Calculated properties

gaseous NiF(OH)⁺ (quartet, cation of: fluoro(hydroxo)nickel) was studied in ωB97X-D3(BJ), where its harmonic wavenumber (mode 1 of 6 in ascending order) equals 106 cm-1, its harmonic wavenumber (mode 2 of 6 in ascending order) equals 276 cm-1, its harmonic wavenumber (mode 3 of 6 in ascending order) equals 278 cm-1, its harmonic wavenumber (mode 4 of 6 in ascending order) equals 498 cm-1, its harmonic wavenumber (mode 5 of 6 in ascending order) equals 836 cm-1 and its harmonic wavenumber (mode 6 of 6 in ascending order) equals 3702 cm-1. A Zn atom (neighbours O at 1.95, 1.99, 2.03 and 2.04 Å; nearest metal Zn at 2.95 Å; 2.43 Å from the defect) at interstitial H (charge +1; as a hydroxyl; nearest metals Ga at 2.3 Å, Zn at 2.4 Å, Zn at 2.5 Å, Ga at 2.6 Å and Zn at 3.2 Å) in amorphous phase of InGaZnO$_{4}$ (3 K/ps quench) was studied in LAK ΔSCF on r2SCAN geometries (remark: not checked against measurements; a learned potential made the glass; without the cell's charged background, about 0.2 eV higher per unit of positive charge), where its core-level Zn 2p binding-energy shift (relative to its element's mean in the defect-free film) equals 0.41 eV. Within ωB97M-V/SMD//B3LYP-D4, H$_{3}$PO$_{4}$-induced Ge-Ge bond breaking in Ge(GeH$_{3}$)(OH)$_{2}$-GeH$_{3}$ (a germanium cluster model) in water (microsolvated by 3 extra waters, 1 mol/L etchant, associative route) (remark: this method missed its lab check; ωB97M-V's barriers for Ge and SiGe are far above those from measured etch rates) is found to have a gas-phase electronic part of the Gibbs energy barrier at 25 °C of -20.4 kJ/mol, a continuum solvation part of the Gibbs energy barrier at 25 °C of 93.0 kJ/mol, a zero-point part of the Gibbs energy barrier at 25 °C of 5.1 kJ/mol, a thermal enthalpy part of the Gibbs energy barrier at 25 °C of -6.5 kJ/mol and an entropic (-TΔS) part of the Gibbs energy barrier at 25 °C of 72.0 kJ/mol. Within HSE06 ΔSCF on r2SCAN+rVV10 geometries, a surface Si atom (bonded to O and 2 C, and to O of the adsorbate; 1.4 Å below the adsorbate-free surface's top heavy atom) beside reacted RuO4 (turned into CH3O4Ru (with CH3 from the slab, on Si)) on (101) surface of α-cristobalite SiO$_{2}$ bearing 2.4 trimethylsiloxy and 2.4 OH groups per square nanometer (surface coverage 0.61 nm⁻²) (remark: its lab check passed, but had no case like this; one of several forms of this termination; other products may be lower) is found to have a core-level Si 2p3/2 binding energy (from the vacuum level of the adsorbate-free surface, calibrated to one measured line) of 106.51 eV and a core-level Si 2p3/2 binding-energy shift (relative to the substrate's own line) of -1.36 eV. Within r²SCAN, an In atom (bonded to 6 O at 2.08 to 2.28 Å) in amorphous In-Ga-Zn oxide (In:Ga:Zn = 1:3:6) (defect-free, quenched sample 2) (remark: such values missed their lab check, which had only other elements; a learned potential made the glass) is found to have a quadrupole coupling C_Q of ¹¹⁵In of 115 MHz and a field-gradient asymmetry η of 0.14. Within r2SCAN+rVV10, an unsupported 10-cation-layer slab model of the rutile (P42/mnm) TiO$_{2}$ (001) surface (4 adsorbed NH$_{3}$ per face in a 2×2 cell (84 Å²)) (remark: not checked against measurements) is found to have a spacing between cation layers 1 and 2 (counted from the surface, mean of both faces) of 0.994 Å, a spacing between cation layers 2 and 3 (counted from the surface, mean of both faces) of 1.902 Å, a spacing between cation layers 3 and 4 (counted from the surface, mean of both faces) of 1.147 Å, a spacing between cation layers 4 and 5 (counted from the surface, mean of both faces) of 1.794 Å and a spacing between cation layers 5 and 6 (counted from the surface, mean of both faces) of 1.188 Å. wz-GaN:Ca,Si with 16.7% Ca and 16.7% Si as percentages of all cation sites (film orientation (0001), +2% biaxial strain, Ga$_{32}$Ca$_{8}$Si$_{8}$N$_{48}$ simulation cell, one quasi-random structure) was studied in r²SCAN (remark: not checked against measurements), where its static permittivity perpendicular to c (at fixed strain) equals 11.61 and its static permittivity along c (at fixed strain) equals 12.04. the gas-phase reaction SiHCl3 + H2O → SiCl3(OH) + H2 was studied in r2SCAN-D4//PBE0-D3(BJ) (remark: not checked against measurements; the barrier from the reactants' complex may be much higher), where its activation enthalpy at 298 K (one step, from separated reactants) equals 124.5 kJ/mol. W on Ge's site in diamond-cubic Ge (Fd-3m) was studied in r²SCAN (remark: the spin is unsure), where its unpaired electrons (charge 0) equals 2 and its local moment on the W atom (charge 0, in its PAW sphere) equals 1.64 μB. P42/nmc ZrO$_{2}$ containing 3.12 cation% Al, 3.12 cation% Gd and compensating vacancies on 1.56% of O sites (zero stress, one Zr$_{30}$AlGdO$_{63}$ special quasirandom structure (SQS)) was studied in r2SCAN+rVV10 (remark: not checked against measurements), where its shortest edge of the pseudocubic cell equals 5.086 Å, its middle edge of the pseudocubic cell equals 5.087 Å and its longest edge of the pseudocubic cell equals 5.194 Å. Within PBEsol ΔSCF on r2SCAN+rVV10 geometries, a surface Hf atom (bonded to 6 O, and to Br of the adsorbate; 1.9 Å below the adsorbate-free surface's top heavy atom) beside intact adsorbed HBr on hydroxylated ($\bar{1}$11) face of monoclinic-phase HfO$_{2}$ bearing 2.3 terminal and 2.3 bridging OH groups per square nanometer (surface coverage 0.76 nm⁻²) (remark: its lab check passed, but had no case like this; its calibration, in a metal, may not carry over; at best metastable, as a reacted form is lower; less sure for a transition metal in a compound) is found to have a core-level Hf 4f7/2 binding energy (from the vacuum level of the adsorbate-free surface, calibrated to one measured line) of 21.16 eV. Si–C acid hydrolysis by H$_{3}$O⁺(aq) in SiC or SiCO modeled as a Si(OH)$_{3}$-CH$_{2}$SiH$_{3}$ cluster (1 further explicit water, etchant at 1 mol/L, dissociative path) was studied in ωB97M-V/C-PCM//B3LYP-D4 (remark: this method missed its lab check; no saddle was found, so a constrained structure stands in for it; with so few waters the separated reactants lie too high, so the etchant seems too reactive), where its Gibbs energy of the second transition state relative to the separated reactants (Si-C breaks, 25 °C) equals 128.0 kJ/mol and its Gibbs energy of the third transition state relative to the separated reactants (Si-O forms, 25 °C) equals 98.3 kJ/mol. Within r²SCAN, manganese on the gallium sublattice at a threading mixed dislocation with b = 1/3⟨11-23⟩ in GaN (P6$_{3}$mc) (b = 1/3⟨11-23⟩, line direction [0001], slip plane (1$\bar{1}$00), lowest-energy core found, one defect every 10.4 Å along the line) (remark: this method missed its lab check in Si; may not be converged with the cell's size; the clean core glided as it trapped holes) is found to have a binding energy to the dislocation (positive if they attract, Fermi level 0.5 eV above the valence band) of 2.37 eV and a binding energy to the dislocation (positive if they attract, Fermi level 1.99 eV above the valence band) of 1.25 eV. The reaction RuO4 → RuO4* (in which the surface's Si-N bond parts) at a full inhibitor layer of benzotriazole (bound by benzotriazole + NH2* → C6H4N3* + NH3; 3.4 per nm²), less one molecule per cell, on a-Si$_{3}$N$_{4}$ with an areal density of 4.3 per nm² for NH$_{2}$ and 4.3 per nm² for NH (1.16 nm² surface unit cell, gas-phase pressure of 10 Pa) was studied in transition-state theory on r2SCAN+rVV10 (remark: not checked against measurements; from a constrained structure, not a true saddle; its edge-sharing tetrahedra may be unusually reactive; one patch of a glass that a learned potential made; the final products' energy is unknown; the slab has a lower form; with estimated vibrations), where its log10 of the net rate per site in s⁻¹, ignoring competing reactions (150 °C) equals -46.1, its log10 of the net rate per site in s⁻¹, ignoring competing reactions (250 °C) equals -37.1 and its log10 of the net rate per site in s⁻¹, ignoring competing reactions (350 °C) equals -31.0. Within optB88-vdW//rev-vdW-DF2, SiH$_{2}$I$_{2}$* → SiH$_{2}$I* + I* on the Si-terminated C54-TiSi$_{2}$(111) surface (remark: the same calculation in rev-vdW-DF2 missed its lab check; it probably has a faster way to split) is found to have an energy of the transition state relative to the gas-phase reactant of -0.17 eV. Within HISS, a Si dangling bond (backed by three Si, a centre of the Pb family) near the interface of Si$_{2}$N$_{2}$O/Si(001) interface (0.8 Å into the Si from interface 1, total charge 0, reaction: Si-H + HF → Si-F + H2) (remark: one path at one site in one model; an end point may not be fully relaxed; not checked against measurements) is found to have an energy of the final state relative to the neutral passivated site alone and HF in the gas of -0.15 eV and a reaction energy from separated reactants to separated products of -0.74 eV. Within r²SCAN, the Σ11 (113)[1-10] symmetric tilt grain boundary in diamond-cubic Si is found to have a radius of the largest interstitial hole, to the nearest nucleus of 3.09 Å. A Zn atom (bonded to 4 O; 3.40 Å from the defect) at an O vacancy holding one H (charge +1; as H on metal; the missing O was bonded to 1 Ga and 3 Zn; nearest metals Ga at 1.7 Å, Zn at 1.9 Å, Zn at 2.5 Å, Zn at 2.6 Å and Zn at 3.2 Å) in a-In–Ga–Zn–O with cation ratio In:Ga:Zn = 1:1:4 was studied in r²SCAN (remark: not checked against measurements; a learned potential made the glass; includes a lasting rearrangement of the glass; without the cell's charged background, about 0.2 eV higher per unit of positive charge; with the core hole its sign may differ), where its initial-state Zn 1s binding-energy shift (relative to its element's mean in the defect-free film) equals 0.04 eV and its initial-state Zn 1s binding-energy shift (relative to the same atom without the defect) equals 0.22 eV. An ordered monolayer of the thiol C7H8S (R-SH → RS* + ½ H2, R = benzyl) on clean tungsten (110) surface (areal density 4.04 nm⁻², 2-molecule supercell) was studied in rev-vdW-DF2 (remark: this kind of calculation missed its lab check; such tilts were far too large), where its mean tilt of the tails from the surface normal equals 44 degrees. Within ωB97M-V//ωB97X-D3(BJ), the gas-phase dissociative ionization e⁻ + CoCp(PH3) → CoCp + PH3⁺ + 2 e⁻ (remark: not checked against measurements) is found to have a thermochemical threshold energy at 0 K of 11.26 eV. atomic boron incorporated interstitially just below the Al-terminated (001) facet of θ-CuAl$_{2}$ (1.4 B/nm², most stable site at depth ≤ 2.15 Å) was studied in rev-vdW-DF2, where its vibrational frequency of B in the fixed host (lowest of three modes) equals 412 cm⁻¹, its vibrational frequency of B in the fixed host (middle of three modes) equals 433 cm⁻¹ and its vibrational frequency of B in the fixed host (highest of three modes) equals 558 cm⁻¹. Within r2SCAN+rVV10 with PBEsol's Born charges and ε∞, the 8-formula-unit SrTiO$_{3}$ perovskite supercell with 1 La substituted for Sr and 1 N for O (most stable configuration found, fully relaxed, P1 symmetry, pseudocubic a ≤ b ≤ c, clamped single-domain values at 0 K) (remark: this method missed its lab check; a very soft mode makes the permittivity uncertain along one axis; functionals disagree on whether it's polar; the cell is polar, so this may be a frozen ferroelectric's response; omits the quantum motion that keeps real SrTiO3 non-polar) is found to have a mean static permittivity of 347, a static permittivity along a of 346, a static permittivity along b of 275 and a static permittivity along c of 419. Within ωB97M-V//ωB97X-D3(BJ), the gas-phase dissociation SiCl3(NHMe)⁺ → SiCl3 + NHMe⁺ (rearranged) (remark: not checked against measurements) is found to have a dissociation energy at 0 K of 1.27 eV. The reaction SiMe3Cl → SiC3H9* + Cl* (SiMe3Cl = chlorotrimethylsilane) on pristine Mo(110) (1.12 nm² supercell) was studied in rev-vdW-DF2//r2SCAN+rVV10 (remark: not checked against measurements), where its reaction energy (from the separated reactants to the adsorbed products, with the surface annealed) equals -2.35 eV.